Calculated properties

DFT-r2SCAN gives Ba1 Be1 F4 (No. 141) an electronic permittivity of 2.05. DFT-r2SCAN gives Cs2Ca2W3O12 (P213) an electronic permittivity of 2.65, a lowest optical vibration at Γ of -33 cm⁻¹ and a highest vibration at Γ, with the longitudinal shift of 983 cm⁻¹. DFT-r2SCAN gives Ba2 Br6 Sr1 (No. 139) an electronic permittivity of 3.13. DFT-r2SCAN gives α-TiNBr (Pmmn) an electronic permittivity of 7.39, a lowest optical vibration at Γ of 65 cm⁻¹, a highest vibration at Γ, with the longitudinal shift of 723 cm⁻¹ and a mean frequency of the polar vibrations of 149 cm⁻¹.